## RuF5(a) → RuF4(a) + F(a) on the Ru(0001) surface with a preadsorbed aluminum density of 13.8 atoms/nm², surface cell area 1.02 nm²
harmonic transition-state theory on RPBE//rev-vdW-DF2 results
remark: may be too fast, as any rise to the separated fragments isn't counted; further bonds break past the saddle
base-10 logarithm of the reactive sticking coefficient at 300 °C: 0.0

## Al–O bond-breaking reaction between the Al silicate model cluster [Al(OH)3-OSi(OH)3]⁻ and HF2⁻ in aqueous medium, with 3 extra explicit water molecules and 1 M etchant, route where the new group first attaches to the metal
PBE0-D3(BJ)/SMD//B3LYP-D4 results
remark: this method missed its lab check; continuum solvation is poor at so high a charge; includes the metal's uptake of water; the metal may hold too few waters; forms with a further bridge, which can be much lower, were left out
Gibbs free energy of the product complex relative to the separated reactants at 25 °C: -11.0 kJ mol⁻¹

## HfO2 (space group Pca21), F on O's site next to F on O's site, charge +1, spin 1/2, on the O site with 3 Hf at a mean 2.10 Å and the O site with 3 Hf at a mean 2.10 Å, about C1 symmetry, nucleus: Hf with 7 O at 2.04 to 2.27 Å, 5.8 Å from the atom with the most spin
DD-PBE0 on HSE06 geometries results
remark: hardly checked against measurements for such a metal; this charge is never the stable one; the electron may be partly the host's own; the orbital term is left out, and may be large; the isotropic part lacks core polarization
A_iso(¹⁷⁷Hf): 14.4 MHz
¹⁷⁷Hf anisotropic hyperfine parameter b (A∥ = a + 2b): 0.42 MHz

## glassy GeS2, one NH3 molecule
r²SCAN+rVV10 results
remark: not checked against measurements; a learned potential made the glass; in some cells one of the path's saddles is unconfirmed, so the barrier may be too low, or a lower path may be missing, or the barrier is only a lower bound for its path, or the top is approximate, as no saddle converged
gas permeation barrier, taken as the maximum insertion energy along the easiest path through the glass with respect to the free gas (median of 5 supercells): -0.03 eV
permeation barrier including zero-point energy, from the gas phase to the top of the easiest path through the glass (median over 5 cells): 0.03 eV
median diffusion activation energy ED (5 cells, maximum along the most favourable pathway through the glass, measured from the most stable site): 1.08 eV
migration energy Em including zero-point energy (highest point of the easiest path across the glass, relative to the most stable site, 5-cell median): 1.07 eV

## IrF* → Ir* + F* on Ir(100)
optB88-vdW//rev-vdW-DF2 results
remark: the same calculation in rev-vdW-DF2 missed its lab check
transition-state energy relative to the adsorbed reactant: 1.36 eV

## amorphous InGaZnO4 of low density (4.75 g/cm³), O atom (bonded to 1 Ga and 2 Zn; to 1 In, 1 Ga and 2 Zn without the defect; 3.29 Å from the defect) at two interstitial H from a split H2 (charge 0; as one H on metal and a hydroxyl; the metals nearest to either H are Zn at 1.6 Å, Ga at 2.5 Å, Zn at 2.5 Å, Ga at 3.2 Å and In at 3.7 Å)
HSE06 on r²SCAN geometries results
remark: such values missed their lab check; a learned potential made the glass
oxygen-17 quadrupolar coupling C_Q: 3.66 MHz

## intermediate in the aqueous cleavage of the Si-B bond of SiH2(OH)-BH3⁻ (a cluster model of boron-doped silicon) by HF with H3O⁺, 3 further explicit waters, etchant at 1 mol/L, its parts already together, direct path with no adduct; at this point: with the bond whole
B3LYP-D4/C-PCM results
Si–B_LG distance (LG: leaving group): 2.220 Å

## InAs (space group F-43m), in uniaxial strain normal to (110), lateral lattice held
r2SCAN results
min. phonon freq. (21% tensile strain, small-supercell q-points, excl. Γ acoustic modes, imaginary if < 0): 0.65 THz

## clean Ge(100)-p(2×2) surface with asymmetric dimers, Si atom (in Cl3Si; bonded to 3 Cl, and to Ge of the surface; one of 2 alike) of the adsorbed product of the step Si2Cl6 → SiCl3* + SiCl3* (SiCl3 = trichlorosilyl), coverage 0.78 × 10¹⁴ cm⁻²
r²SCAN on r²SCAN+rVV10 geometries results
remark: the product may have lower forms
Bader atomic charge q(Si) in the electronic ground state: 2.15 e
net Bader charge of the core-ionized silicon atom, core-hole charge included: 1.53 e
Bader electrons gained by the adsorbate upon core-hole creation (overestimates the charge transfer): 0.61
range (max − min) of Si 2p3/2 shifts over like atoms in the initial-state approximation: 0.17 eV

## Zr(N(CH3)2)4(g) + CH3OH(g) → Zr(N(CH3)2)3(CH3O)(g) + HN(CH3)2(g)
r²SCAN-D4//ωB97X-D3(BJ) results
remark: the same calculation in ωB97M-V missed its lab check on transition metals' reaction enthalpies
enthalpy of reaction at 298 K: -71.9 kJ mol⁻¹

## w-AlN, carbon at the nitrogen position next to sulfur at the nitrogen position, charge 0, atom: Al with 1 C at 1.87 Å, 2 N at 1.87 Å and 1 S at 2.23 Å, 1.9 Å from the defect
r²SCAN ΔSCF results
remark: such values missed their lab check, which had only other elements
Al 2p core-electron binding energy shift (ΔCEBE) relative to the pristine lattice: -0.65 eV
Al 2p BE shift due to initial-state effects, relative to the perfect lattice: -0.42 eV
final-state term of the Al 2p CLS (referenced to the defect-free bulk): -0.23 eV

## Al(CH3)3 adsorbed on Al/Ni-terminated NiAl(110) precovered with 1.2 dmap per nm², 1.64 nm² cell, dmap: 1-dimethylamino-2-propoxide
optB88-vdW//rev-vdW-DF2 results
remark: the same calculation in rev-vdW-DF2 missed its lab check on clean surfaces; the layer rearranges into a lower form than its reference; the search may have missed a lower arrangement of the layer
energy of adsorption (negative = exothermic): -1.14 eV